Simulation summary

Q: What does r2SCAN meta-GGA give for PdSi2P3 (space group Imm2, no. 44)?
A: The ωp is 2.13 eV, the r.m.s. Fermi speed is 5.17 ×10⁵ m/s, the ρ0 × λ is 57.2 ×10⁻¹⁶ Ω m², the minimum plasma frequency is 0.63 eV, the plasma frequency along the direction where it is highest is 3.55 eV and the ρ0λ along the best axis is 20.7 ×10⁻¹⁶ Ω m².